| Compound | Space group | Case | Functional | Remark | Result |
|---|---|---|---|---|---|
| AP-AlSe/HfSe$_{2}$ with GaSe-type AlSe above HfSe$_{2}$, AbC AccA stacking | - | sites lettered from the bottom, anions in capitals, strained to a common lattice | rev-vdW-DF2 | not checked against measurements; sensitive to the choice of valence shells | vertical separation between the closest atomic planes of neighboring layers 3.148 angstrom |
| amorphous SiO$_{2}$ slab bearing 4.1 OH per square nanometer of surface | - | band of the Si-O stretch of OH bonded to Hf and Si (one mode per cell) at the reacting site before the step O-H* + O-HfBr3* → (O)2HfBr2* + HBr (earlier: HfBr4 binds at O-H and loses Br as HBr), 1.5 nm² cell | DFT (PBEsol) | one small patch, and a learned potential made the glass | mean internuclear distance r of the bonds taking part in the stretch 1.688 angstrom |
| SnCl(H$_{2}$O)$_{3}$+ + Cl- = SnCl$_{2}$(H$_{2}$O) + 2 H$_{2}$O (aqueous) | - | - | ωB97M-V/SMD//B3LYP-D4 with no outer waters | this method missed its lab check; the method's mean absolute error on like measurements is 9.3 log units | decadic logarithm of the complexation constant at 25 °C 10.0; Δ$_{r}$G° at 25 °C -57.1 kJ mol⁻¹ |
| cubic Pt (platinum) | Fm$\bar{3}$m | I interstitial, most stable site, I taken from I2 gas | PBEsol on rescaled r2SCAN geometries | not checked against measurements; run without spin, though r2SCAN would give the crystal moments; the small cell strains the interstitial, raising its energy | dissolution energy neglecting zero-point vibrations 7.62 eV; heat of solution with the ZPE correction calculated in r2SCAN 7.65 eV |
| amorphous Ga-Zn oxide (Ga:Zn = 2:1) | - | O atom (bonded to 2 Ga and 1 Zn; to 2 Ga and 2 Zn without the defect; 2.68 Å from the defect) at an O vacancy holding one H (charge +1; as H on metal; the missing O was bonded to 2 Ga and 2 Zn; nearest metals Ga at 2.2 Å, Zn at 2.4 Å, Ga at 2.4 Å, Zn at 2.6 Å and Ga at 3.5 Å) | HSE06 on r2SCAN geometries | such values missed their lab check; a learned potential made the glass | ¹⁷O quadrupole coupling constant (C_Q) 5.23 MHz |
| MgO | Fm-3m | N on O's site, net spin 1 μB at charge +4 and 0 μB at charge +3 | DD-r2SCAN | it has rearranged away from the named sites; an unsure charge correction; such values missed their lab check | emission bandwidth at 0 K for electron capture by a center of charge +4 0.86 eV |
| amorphous In-Ga-Zn-O (In:Ga:Zn = 1:3:2) | - | O atom (bonded to 1 In, 1 Ga and 1 Zn; 2.62 Å from the defect) at interstitial H (charge -1; as H on metal; nearest metals Ga at 1.8 Å, Zn at 1.8 Å, Zn at 2.8 Å, In at 2.9 Å and Ga at 3.1 Å) | HSE06 on r2SCAN geometries | such values missed their lab check; a learned potential made the glass; usually not the lowest form at this charge | ¹⁷O quadrupole coupling constant (C_Q) 5.66 MHz |
| AlN (aluminum nitride) | - | pair made of substitutional Sc on the Al site and substitutional O on the N site, charge 0, spin 1/2, about C1 symmetry, nucleus: Sc with 3 N at 2.02 to 2.13 Å and 1 O at 2.14 Å, part of the defect and with the most spin | PBEsol on HSE06 geometries | transition-metal guests' couplings missed their lab check; the orbital term is left out, and may be large | ⁴⁵Sc isotropic hfc constant 91.4 MHz; anisotropic hyperfine constant b of ⁴⁵Sc (A∥ = a + 2b) 31.6 MHz |
| cubic Ni$_{3}$Si (trinickel silicide) | Pm$\bar{3}$m | substitutional Al on the Si site | r2SCAN meta-GGA | - | Bader charge on Al 2.12 e; atomic magnetic moment of aluminum 0.02 μ_B; V$_{rel}$ 2.1 Å3; closest Al-Ni contact 2.48 angstrom |
| amorphous In-Ga-Zn-O (In:Ga:Zn = 10:1:1) | - | In atom (bonded to 6 O; 3.62 Å from the defect) at interstitial H (charge +1; as a hydroxyl; nearest metals In at 2.7 Å, In at 2.7 Å, In at 2.9 Å, Zn at 3.1 Å and In at 3.1 Å) | HSE06 on r2SCAN geometries | such values missed their lab check, which had only other elements; a learned potential made the glass | indium-115 quadrupolar coupling C_Q 137 MHz |
| an O vacancy with added N near the interface of amorphous HfO2 on amorphous SiO2 | - | 1.2 Å into the amorphous HfO2 from interface 1 | TASK | one site in one model; a metastable level in HSE06; the passivant doesn't stay bonded at the defect; a nearby site is lower; a lower state of another sort isn't counted; includes a wider rearrangement of the stack; an unsure charge correction; the same calculation in HSE06 missed its lab check | thermodynamic transition level ε(+5/+4) relative to the valence band maximum of amorphous HfO$_{2}$ 1.51 eV |
| amorphous In-Ga-Zn oxide (In:Ga:Zn = 1:3:6) | - | O atom (neighbours Ga at 1.82 Å (which has 4 O), Ga at 1.85 Å (4 O), Zn at 2.16 Å (3 O); 2.55 Å from the defect) at an O vacancy holding one H (charge -1; as H on metal; the missing O was bonded to 4 Zn; nearest metals Zn at 1.6 Å, Zn at 1.8 Å, Zn at 1.8 Å, Zn at 2.3 Å and Zn at 3.1 Å) | r2SCAN ΔSCF | not checked against measurements; a learned potential made the glass; metals trap two of the electrons, and in HSE06 such forms are almost never as stable as charge +1; without the cell's charged background, about 0.2 eV higher per unit of positive charge | ΔE$_{B}$(O 1s) with respect to the pristine-film O average 0.05 eV |
| GaN (gallium(III) nitride) | - | Au interstitial, charge +2, spin 1/2, about Cs symmetry, nucleus: Ga with 4 N at 1.88 to 2.22 Å, 1 Au at 2.33 Å and 3 Ga at 2.57 to 2.73 Å, part of the defect, 3.54 Å from the atom with the most spin | PBEsol on HSE06 geometries | the isotropic part lacks core polarization | gallium-69 contact hyperfine constant 6.14 MHz; anisotropic part (A∥ − a$_{iso}$)/2 of the ⁶⁹Ga hyperfine interaction -0.68 MHz |
| polar orthorhombic (Pca21) HfO$_{2}$ with Mg on 6.25% of the cation sites and compensating vacancies on 3.12% of the O sites | - | clamped to the polar phase's (111) plane at +2% biaxial strain, in its own lowest orientation, one quasi-random Hf30Mg2O62 cell | r2SCAN+rVV10 | - | Mg effective coordination number 4.9; mean Mg bond length 2.060 angstrom; Hf effective coordination number 6.6; mean Hf bond length 2.134 angstrom; O effective coordination number 3.4; mean O bond length 2.132 angstrom |
| Mo | Im-3m | cleavage through a sheet of Rh on Mo sites in the (100) plane, 2.52 Rh per nm² or 1 per 4 primitive cells of the plane, neutral cell, cut between atomic planes 1.58 Å apart | r2SCAN+rVV10 on r2SCAN geometries | not checked against measurements; r2SCAN probably overstates the clean faces' magnetism | relaxed W$_{sep}$ (total for the two surfaces) 6.72 J/m² |
| hexagonal Ti$_{2}$AlN | P6$_{3}$/mmc | substitutional Pd on the Al site | optB86b-vdW on r2SCAN geometries | not checked against measurements | defect formation energy of dissolved Pd, chemical potentials fixed by bulk Pd and bulk Al 0.03 eV |
| antipolar Pbca-HfO$_{2}$ with 3.12% of the host cations replaced by beryllium and 1.56% of the oxygen sites left vacant to compensate | - | clamped to the polar phase's (001) plane at +2% biaxial strain, in its own lowest orientation, one quasi-random Hf31BeO63 cell | DFT-LDA | not checked against measurements | energy relative to the polar orthorhombic Pca2_1 film -10.5 meV per formula unit |
| gaseous AlF3(thf) | - | name: trifluoro(tetrahydrofuran)aluminium | binary-encounter-Bethe (BEB) theory on G0W0 levels//ωB97X-D3(BJ) | not checked against measurements | total electron impact ionisation cross-section at 15 eV 0.494 Å²; total electron impact ionisation cross-section at 20 eV 3.50 Å²; total electron impact ionisation cross-section at 30 eV 9.02 Å²; total electron impact ionisation cross-section at 50 eV 14.5 Å²; total electron impact ionisation cross-section at 70 eV 16.4 Å²; total electron impact ionisation cross-section at 100 eV 16.8 Å² |
| SiH$_{3}$/PtSi(011) (b < a < c setting, Si-terminated) with 15.8 Si/nm² preadsorbed | - | 1.58 nm² cell | rev-vdW-DF2 | the surface itself rearranges; the layer rearranges into a lower form than its reference; the search may have missed a lower arrangement of the layer | net atoms-in-molecules (AIM) charge of the adsorbate 0.12 e; work function change upon adsorption, ΔΦ 0.03 eV; wavenumber of the stiffest harmonic adsorbate mode 2158 cm⁻¹ |
| bare monoclinic-phase HfO$_{2}$ ($\bar{1}$11) substrate | - | surface O atom (bonded to 2 Hf, and to Ga of the adsorbate; level with the adsorbate-free surface's top heavy atom) beside the adsorbed product of the step GaEt3 → GaEt2* + Et*, coverage 0.76 per nm² | r2SCAN on r2SCAN+rVV10 geometries | the product may have lower forms | Bader effective charge of oxygen in the ground state -1.29 e; O Bader charge (core-hole state, incl. hole charge) -0.78 e |
| dissociation of Al(CH$_{3}$CH(CH$_{2}$)CH$_{3}$)Cl$_{2}$* into Al(CH$_{3}$CH(CH$_{2}$)CH$_{3}$)Cl* and Cl* on Al-terminated NiAl(100) | - | - | rev-vdW-DF2 | this method puts whole depositions too far uphill | reaction energy E$_{rxn}$, non-interacting separate adsorbates 0.03 eV |
| clean (110) surface of tantalum | - | surface Ta atom (bonded to 10 Ta, and to C and F of the adsorbate; 0.1 Å above the adsorbate-free surface's top heavy atom; one of 3 alike) beside reacted hexafluorobutadiene (split into 4 × F (on Ta) and C4F2 (on Ta)), coverage 0.81 per nm² | r2SCAN on r2SCAN+rVV10 geometries | other products may be lower | Bader effective charge of tantalum in the ground state 0.56 e; Ta Bader charge (core-hole state, incl. hole charge) -0.14 e; CLS_max − CLS_min for Ta 4f7/2 over like atoms (initial state) 0.18 eV |
| cubic Zn$_{4}$SeS$_{3}$ | P$\bar{4}$3m | substitutional Rh on the Zn site, an ordered alloy, with the pure elements as reservoirs | r2SCAN with HSE06 band edges | not checked against measurements | formation energy with the Fermi level at midgap 2.52 eV; lowest-formation-energy charge state at midgap 0.00 e |
| amorphous In-Ga-Zn-O (In:Ga:Zn = 1:4:1) | - | 48 Ga atoms, defect-free, quenched sample 3 | r2SCAN with semicore states | such values missed their lab check; a learned potential made the glass | site-averaged absolute value of C_Q for ⁷¹Ga (all Ga sites) 17.3 MHz; ⟨abs(C_Q)⟩ of ⁷¹Ga over the 31 sites with 4 Ga–O bonds each 18.3 MHz; ⟨abs(C_Q)⟩ of ⁷¹Ga over the 16 sites with 5 Ga–O bonds each 15.8 MHz |
| the reaction CoCp(CO)2(g) + 5 HCOOH(g) → Co(s) + 12 CO(g) + 15/2 H2(g) | - | - | ωB97M-V with measured sublimation enthalpies | this method missed its lab check | ΔH(298 K) of reaction 7.15 eV |
| interstitial H in a stack of amorphous Ta2O5 between TiN(001) electrodes with 5.2 more O per nm² | - | 3.3 Å inside the electrode from interface 1, 8.6×10¹³ per cm² | HSE06 hybrid DFT | one site in one model; not checked against measurements | E$_{f}$ at the electrode's E$_{F}$ (H$_{2}$ molecule reference) 2.34 eV |
| alpha-Al2O3 | R-3c | interstitial W, net spin 0 μB at charge 0 and 1 μB at charge -1 | DD-r2SCAN | a lower electronic state was found; one charge is never the lowest (negative U); one vibration describes it poorly; such values missed their lab check | Huang–Rhys factor on the q = 0 potential energy surface, starting from the q = -1 structure 69; accepting-mode phonon energy ħΩ for charge state 0, along the 0/-1 configuration coordinate 44 meV; accepting-mode phonon energy ħΩ for charge state -1, along the 0/-1 configuration coordinate 55 meV; 0 K emission peak width (FWHM) for capture of a VBM hole by the -1 charge state 0.51 eV |
| monoclinic ZrO2 | P21/c | Ga on Zr's site, net spin 3 μB at charge +2 and 2 μB at charge +1 | HISS + one-dimensional multiphonon theory with HSE06 coupling | the same atoms are lower as another defect; the host also self-traps holes; such values missed their lab check badly, and real capture can be far faster | hole trapping cross-section at 300 K, direct multiphonon mechanism, trap charge +1 before capture 2.1e-18 cm² |
| reaction Ir(CH$_{2}$CHCH$_{2}$)* + O* → Ir(CH$_{2}$CHCH)* + OH* on the Ir(100) surface | - | - | RPBE//rev-vdW-DF2 | - | barrier height from the separately adsorbed reactants 0.84 eV |
| V_O + 2H defect close to the Al$_{2}$O$_{3}$/GaN(0001) interface | - | 2.7 Å into the amorphous Al2O3 from interface 1, the Ga face, (0001), of GaN against Al2O3 | HSE06 hybrid DFT | one site in one model; includes a wider rearrangement of the stack; a lower structure may be missing; not checked against measurements | binding energy (positive if bound) relative to 2 separate atoms of interstitial H 5.1 Å into the amorphous Al2O3 (Fermi level at mid-gap of GaN) -3.63 eV; binding energy (positive if bound) relative to 2 separate atoms of interstitial H 5.1 Å into the amorphous Al2O3 (Fermi level at the CBM of GaN) 1.07 eV |
| a Si vacancy with added 2 H near the interface of SiO2 on Si0.75Ge0.25(001) strained to Si | - | 3.5 Å into the Si0.75Ge0.25 from interface 1 | HISS | one site in one model; shallow levels aren't counted | charge state with minimum formation energy at the Si$_{0.75}$Ge$_{0.25}$ VBM 0.00 e; favored charge state under n-type-limit conditions, E$_{F}$ = E$_{C}$ of Si$_{0.75}$Ge$_{0.25}$ -1 e |
| Ga3AlP4 | P-43m | Pb on Ga's site, an ordered alloy | HSE06 hybrid DFT | spin-orbit coupling matters here, and is left out; this method missed its lab check | ε(0/+1) − E$_{v}$ 1.70 eV; E$_{c}$ − ε(0/+1) 0.59 eV; ε(-1/0) − E$_{v}$ 2.04 eV; E$_{c}$ − ε(-1/0) 0.25 eV |